First-principles data

Formula & Space group & Case & Method & Remark & Result \\
\hline
LaYO3 & P3m1 & +2% uniaxial strain along [0001], other dimensions held & GGA-PBEsol & doubtful & direction-averaged hole mass mh (harmonic mean) 1.711 mₑ \\
Sc2GaAlO6 & P-6m2 & at 4 GPa & GLLB-SC & - & direction-averaged hole mass mh (harmonic mean) 1.309 mₑ \\
TlMnF₃ (thallium manganese trifluoride) & Pm-3m & +2.25% uniaxial strain along [001], other dimensions held & r2SCAN meta-GGA & doubtful & direction-averaged hole mass mh (harmonic mean) 3.727 mₑ \\
Pb₂ZrSnO₆ & Pmm2 & - & DFT-LDA & - & direction-averaged hole mass mh (harmonic mean) 0.610 mₑ \\
YScGaN₃ & Cm & -3% biaxial strain in the (001) plane & GGA-PBE & - & direction-averaged hole mass mh (harmonic mean) 0.331 mₑ \\
Zn2SSe & P3m1 & -3% biaxial strain in the (0001) plane & MS2 & - & direction-averaged hole mass mh (harmonic mean) 0.359 mₑ \\
ScInAlGaN₄ & Imma & +1.6% biaxial strain in the (010) plane, other dimensions held & GGA-PBEsol & doubtful & direction-averaged hole mass mh (harmonic mean) 0.573 mₑ \\
WSeS (tungsten sulfide selenide) & P-6m2 & -2.4% biaxial strain in the (0001) plane & GFN1-xTB (tight binding) & - & direction-averaged hole mass mh (harmonic mean) 0.836 mₑ; strain energy Es 14.97 meV per atom; ⟨σ∥⟩ (tension positive) -5.830 GPa \\
Rb₂SrPbBr₆ & P2₁/c & -1.2% uniaxial strain along [100] & GGA-PBE & - & direction-averaged hole mass mh (harmonic mean) 0.509 mₑ; strain energy Es 0.447 meV per atom; uniaxial stress (+ tensile, − compressive) -0.277 GPa \\
Pb2HfZrO6 & Pmm2 & on the lattice of Pb2HfTiO6 & GGA-PBE & doubtful & direction-averaged hole mass mh (harmonic mean) 0.512 mₑ \\
CaSrPt₂O₆ & P-6m2 & - & GGA-PBEsol & - & direction-averaged hole mass mh (harmonic mean) 1.658 mₑ \\
Sn₂Ge₂SeS₂Te & Pm & +0.8% uniaxial strain along [001] & rev-vdW-DF2 & - & direction-averaged hole mass mh (harmonic mean) 0.421 mₑ; strain energy Es 0.183 meV per atom; uniaxial stress (+ tensile, − compressive) 0.358 GPa \\